DFT results

Formula  Symmetry  System  Theory  Remark  Result
B2 ScCo  -  W-for-Sc substitution (W_Sc), 1 in 16  r2SCAN+rVV10  doubtful: the moment doesn't fit the electron count, so bands are partly filled on this k-mesh  total spin moment ms of the cell 4.782 Bohr magnetons; largest single-site spin moment (m_max) 1.073 Bohr magnetons
V6Ga2C  I4/mmm  (101) surface, 17.6 Å film  SG4  -  vacuum work function 4.27 eV
Mg2Ge2PAs3  C2, #5  -  DFT-PBEsol  -  bulk modulus B 60 GPa
Ni2AuIn2 (100) surface  P4/mbm, #127  3.4 Å film  DFT-HSE06  -  electronic density of states near the Fermi level (within about 0.2 eV) 0.497 states/eV per atom
PbCdSe2  R3m, #160  neutral vacancy on the Cd sublattice (V_Cd), 28-atom cell, from the pure elements  r2SCAN+rVV10+SOC  doubtful  E_form 2.98 eV
Sc5HfN6  C2/m, #12  -  DFT-r2SCAN  -  lattice parameter along the a axis 5.512 Å; b-axis length 9.541 Å; c lattice constant 5.510 Å; density 5.924 g cm⁻³; average nearest-neighbor distance ⟨dNN⟩ 2.233 Å; conventional-cell β 109.5 degrees
CaPtH4 (100) surface  Immm, #71  11.6 Å film  HISS  -  EA 3.46 eV
Ti4Pt4Ge3Si  R3m  -  HISS  -  calculated largest energy gap near the Fermi level 1.766 eV; calculated gap between the highest occupied and lowest unoccupied levels 1.766 eV
Y2ScAg (110) surface  P4/mmm, #123  7.4 Å film  DFT-r2SCAN  -  electronic density of states near the Fermi level (within about 0.2 eV) 1.353 states/eV per atom
HfSn2PtS8  P3m1  -  DFT-r2SCAN  -  calculated largest energy gap near the Fermi level 1.094 eV; calculated gap between the highest occupied and lowest unoccupied levels 1.094 eV
CrTi2Te4  C2/m  (110) surface, 10.8 Å film  DFT-PBEsol  -  electronic density of states near the Fermi level (within about 0.2 eV) 0.680 states/eV per atom; degree of spin polarisation around EF 22.75 %; largest single-site spin moment (m_max) 3.398 Bohr magnetons
L12 TiCo3  -  Ge-for-Ti substitution (Ge_Ti), 1 in 8  DFT-r2SCAN  doubtful  lattice parameter along the a axis 3.583 Å; average nearest-neighbor distance at the 12-coordinate dopant site 2.512 Å; volumetric strain based on volume per atom -0.299 %